First-principles data

Within RPBE//r2SCAN+rVV10, the reaction Hf* + 4 F* + Ga(NMe2)3(g) → Hf vacancy + HfF3(NMe2)(g) + GaF(NMe2)2(g) at a top Hf atom (originally bonded to 5 F and 1 O) on amorphous HfO2 with 6.7 F per nm² (1.19 nm² cell) (remark: r2SCAN+rVV10 missed its lab check on which materials etch; one patch of a glass that a learned potential made; the surface is metastable, as it has a lower form) is found to have an overall reaction energy per atom removed of 1.78 eV.
Within DD-RSH-CAM, the point defect Cd(Ga) in ZnInGaO4 (space group No. 160) (remark: a lower state may be missing; this method missed its lab check on levels) is found to have an emission width at 300 K (electron capture at charge 0) of 0.64 eV.
Within transition-state theory on r2SCAN+rVV10, the reaction TiCl4 → TiCl4* (between the inhibitors) at a full inhibitor layer of bis(dimethylamino)dimethylsilane (bound by SiMe2(NMe2)2 → SiC6H17N2* + ½ H2; 1.9 per nm²) on clean Ru(0001) (1.57 nm² supercell, gas pressure 10 Pa) (remark: not checked against measurements; from a constrained structure, not a true saddle; other bonds change too; the adsorbed precursor is ionized, so this holds only at about one per cell; the inhibitors move aside, over an unknown barrier; the top may be a constrained point on the way into the layer; with estimated vibrations) is found to have a log10 of the net rate per site in s⁻¹, ignoring competing reactions (150 °C) of 4.3, a log10 of the net rate per site in s⁻¹, ignoring competing reactions (250 °C) of 4.2 and a log10 of the net rate per site in s⁻¹, ignoring competing reactions (350 °C) of 4.2.
clean Cu(100) was studied in RPBE on r2SCAN+rVV10 geometries, where its work function equals 4.4 eV.
Within B3LYP-D4/C-PCM with no outer waters, [MnF3(OH)]2- in aqueous media (tetrahedral, sextet) is found to have a bond length from Mn to F of 2.022 Å and a bond length from Mn to hydroxide of 2.037 Å.
Within ωB97M-V//ωB97X-D3(BJ), the gas-phase dissociation Ru(OH)⁺ → Ru⁺ + OH (remark: not checked against measurements; an atom's spin-orbit lowering may be too small) is found to have a dissociation energy at 0 K of 2.65 eV.
Within DFT (LDA), polar orthorhombic (Pca21) ZrO2 with Fe on 6.25% of the cation sites and compensating vacancies on 1.56% of the O sites (stress-free, one quasi-random Zr30Fe2O63 cell, uniform polarization reversal through the tetragonal structure) (remark: the same calculation in r2SCAN+rVV10 missed its lab check; real films switch at far lower fields) is found to have an intrinsic coercive field from the path's steepest slope (forward) of 9.0 MV/cm and an intrinsic coercive field from the path's steepest slope (backward) of 7.2 MV/cm.
Within transition-state theory on ωB97M-V//r2SCAN+rVV10, bis(2,4-dimethylpentadienyl)ruthenium adsorbed on a full inhibitor layer of (dimethylamino)trimethylsilane (bound by SiMe3(NMe2) + H* → SiC3H9* + C2H7N; 2.8 per nm²), less one molecule per cell, on amorphous SiO2 surface with an OH density of 4.1 nm⁻² (in-plane cell area 1.45 nm²) (remark: not checked against measurements; one patch of a glass that a learned potential made; the slab has a lower form; with estimated vibrations) is found to have a Arrhenius activation energy of molecular desorption (250 °C) of 0.74 eV, a log10 of the rate constant of molecular desorption in s⁻¹ (150 °C) of 10.1, a log10 of the rate constant of molecular desorption in s⁻¹ (250 °C) of 11.8 and a log10 of the rate constant of molecular desorption in s⁻¹ (350 °C) of 12.9.
Within rev-vdW-DF2//r2SCAN+rVV10, a neutral Pb atom on Si's site in clean Si(001)-2×1 (2.36 nm² cell) (remark: r2SCAN+rVV10 missed its lab check) is found to have a segregation energy from the ninth atomic layer to the sixth atomic layer (negative if favourable) of -0.03 eV.
Within B2GP-PLYP-D3(BJ)//ωB97X-D3(BJ), the H-loss channel forming GeBr3⁻ in DEA to gaseous GeHBr3 (remark: not checked against measurements) is found to have a thermochemical threshold energy at 0 K of -0.72 eV.
an adlayer of iPr-amd on Al/Co-terminated CoAl(110) (1.6 nm² cell, iPr-amd: N,N'-diisopropylacetamidinate) was studied in RPBE//rev-vdW-DF2 (remark: not checked against measurements; the program warned about an electronic state), where its mean formation energy per adsorbate (0.6 per nm², against CH4(g), NH3(g) and H2(g)) equals 8.87 eV.
A V(N)-H(i) pair in wurtzite AlN (most stable geometry for each charge state) was studied in DFT-HSE06 (remark: not checked against measurements), where its lowest principal value of the elastic dipole (positive if it expands the crystal) (charge -1, Fermi level at the valence band top) equals -0.8 eV, its middle principal value of the elastic dipole (positive if it expands the crystal) (charge -1, Fermi level at the valence band top) equals 3.8 eV and its highest principal value of the elastic dipole (positive if it expands the crystal) (charge -1, Fermi level at the valence band top) equals 8.1 eV.
Within RPBE//rev-vdW-DF2, decomposition of adsorbed Ti(HBr)(NH2)Br3 to adsorbed Ti(NH2)Br3 and adsorbed HBr on N/Ti-terminated TiN(100) (remark: a bond is so stretched that an adsorbate may be little more than its pieces; freeing the products takes more than this barrier; only an estimate, as no saddle converged; a reactant or product has no intact minimum; the top lies below the separated reactants or products) is found to have an activation barrier from the adsorbed reactant of -0.10 eV.
Cl substituting for Co at the coincidence interface of Si-terminated CoSi2(111) with β-Si3N4(0001) (one solute atom per 0.49 nm², matched at 4:1 surface cells, rotated by 0°, Si3N4 strained by -1.2% and -1.2%) was studied in DFT-PBEsol (remark: not checked against measurements; an idealized interface, with no sites tried inside the Si3N4; the solute relaxes over 1 Å off that site), where its segregation energy from a substitutional site in bulk CoSi2 (negative if bound) (most stable site) equals -1.38 eV.
Within RPBE, Ru_Al-V_Al pair in Ru2Al3 (space group No. 139) (remark: the same calculation in r2SCAN missed its lab check on diffusion in compounds; its lowest form is Ru vacancy plus 2 × Ru on Al's site; a lower path may exist; uses lower magnetic states in which it wasn't relaxed) is found to have a migration barrier (along c) of 2.49 eV, an activation energy of diffusion, formation plus migration (along c, stoichiometric crystal at 300 °C) of 5.63 eV and a saddle-point energy relative to the unreconstructed defect (along c) of 2.16 eV.
Within CCSD(T)//ωB97X-D3(BJ), the gas-phase dissociative ionization e⁻ + Sn(OH)4 → Sn(OH)3 + OH⁺ + 2 e⁻ (remark: not checked against measurements) is found to have a thermochemical threshold energy at 0 K of 16.81 eV.